Simulation summary

Task: estimate the HSE06 result for O hopping along O-Ge(for Si⁴⁺)-CH2(for O) in amorphous SiO2 with an oxygen vacancy (around 125: Si-O-Si 158° and 127°) at -1.0% strain.
Answer: hop reaction energy (E<sub>FS</sub> − E<sub>IS</sub>) -3.08 eV and migration barrier 1.16 eV

Task: estimate the a tunnelling model on r2SCAN (VASP, unrelaxed) result for Si-site Sb at the junction of amorphous Ti<sub>0.50</sub>Si<sub>0.50</sub> with Si (sample no. 23, layer 2, site no. 4, local environment: 2 Ti, 3 Si).
Answer: common logarithm of the specific contact resistance ρ<sub>c</sub> in Ω·cm² -9.34

Task: estimate the r2SCAN (CP2K, relaxed) result for Na migrating along O-Si⁴⁺-O in a-SiO<sub>2</sub> (model D, around site 18, Si-O-Si angles 116° and 148°).
Answer: E<sub>f</sub> (relative to the atom in c-Si) -2.26 eV and hop reaction energy (E<sub>FS</sub> − E<sub>IS</sub>) 0.489 eV

Task: estimate the r2SCAN-D4 (Psi4) result for HCOF exchanging with F2(H3C)Si-OCF3.
Answer: energy barrier 1.208 eV and energy change of the reaction -0.361 eV

Q: What does PET-MAD (a learned potential, unrelaxed) give for Si-site As at the junction of amorphous Ti<sub>0.50</sub>Si<sub>0.50</sub> with Si (sample no. 26, layer 1, site no. 1, local environment: 3 Ti, 3 Si)?
A: The ΔE<sub>seg</sub> (bulk reference) is 0.00826 eV.

Task: estimate the r2SCAN (VASP) result for oxygen on V(110) at +4% strain.
Answer: ΔE<sub>ads</sub>(O, θ = 1/4 ML) -5.71 eV, differential adsorption energy of oxygen on going from 1/4 to 1/2 monolayer -5.02 eV, ΔWF at 1/4 ML coverage -0.22 eV and O–surface stretching frequency at 1/4 ML 519 cm^-1

Q: What does PET-MAD (a learned potential, repeats: 2x2x1) give for the germanium hop along Si(IV)-O-Si(IV) bridge no. 31 (bond angle 133°) in model E of amorphous SiO<sub>2</sub>?
A: The E<sub>f</sub> (relative to the atom in c-Si) is 3.48 eV and the migration barrier is 0.431 eV.

Q: What does the mean of r2SCAN and BEEF-vdW give for oxygen on Cu(111) at +1% strain?
A: The ΔE<sub>ads</sub>(O, θ = 1/4 ML) is -1.60 eV, the differential adsorption energy of oxygen on going from 1/4 to 1/2 monolayer is -0.31 eV, the differential O adsorption energy from 1/2 to 1 ML is 1.11 eV and the ΔE<sub>swap</sub> of the top two layers with O adsorbed is 0.00 eV atom⁻¹.

Task: estimate the r²SCAN result for a substitutional antimony impurity at the a-Ti<sub>0.33</sub>(Si,Ge)0.67-on-Si<sub>0.5</sub>Ge<sub>0.5</sub> contact (sample 4, atomic plane 3, Si site 2, first shell of 1 Ge and 3 Si).
Answer: ΔV (doped − undoped) 8.69 Å³, energy remaining after the dopant is removed 0.00055 eV and absolute residual volume change after dopant removal 0.15 Å³

Q: What does the mean of r2SCAN and BEEF-vdW give for oxygen on a monolayer of Ir on Ag(111)?
A: The ΔE<sub>ads</sub>(O, θ = 1/4 ML) is -3.08 eV, the differential adsorption energy of oxygen on going from 1/4 to 1/2 monolayer is -2.03 eV, the differential O adsorption energy from 1/2 to 1 ML is -1.40 eV, the ΔWF at 1/4 ML coverage is -0.25 eV, the O–surface stretching frequency at 1/4 ML is 248 cm^-1 and the ΔE<sub>swap</sub> of the top two layers with O adsorbed is 0.77 eV atom⁻¹.

Q: What does r²SCAN give for Cu Σ11(332) GB + C_i (site 1, 2× supercell)?
A: The E<sub>seg</sub> per defect is -1.03 eV and the excess volume is 0.267 Å.

Q: What does PET-MAD (a learned potential) give for a Σ7 (123) boundary in iridium with silicon occupying interstitial position 1?
A: The E<sub>seg</sub> per defect is -1.10 eV and the excess volume is 0.635 Å.

Task: estimate the CCSD(T) (PySCF, basis: jun-cc-pV(T+d)Z) result for H<sub>3</sub>C-SiH<sub>2</sub>F bond activation by insertion of BF.
Answer: net energy change from reactants to products -161.29 kJ/mol and singlet–triplet splitting of the attacking species 346.16 kJ/mol

Task: estimate the HSE06 result for the O–Si(IV)–O migration pathway of hydrogen at the interface between Si(001) and SiO<sub>2</sub> (structure B strained by +1.0%, around site 30, Si–O–Si bridges of 153° and 157°).
Answer: E<sub>f</sub> (relative to the atom in c-Si) 0.36 eV, hop reaction energy (E<sub>FS</sub> − E<sub>IS</sub>) 0.0253 eV and migration barrier 0.972 eV

Q: What does PET-MAD (a learned potential) give for B hopping along Si²⁺-O-C(for Si³⁺) at a Si(001)/SiO2 interface, model B (across 19: Si-O-Si 148°) at -1.2% strain?
A: The E<sub>f</sub> (relative to the atom in c-Si) is 2.36 eV and the hop reaction energy (E<sub>FS</sub> − E<sub>IS</sub>) is -1.62 eV.

Q: What does kinetic Monte Carlo on the mean of r2SCAN and BEEF-vdW give for oxygen on Pd_ML/Au(111) exposed to 300 L O<sub>2</sub> at 600 K?
A: The surface coverage of O atoms is 0.23 ML.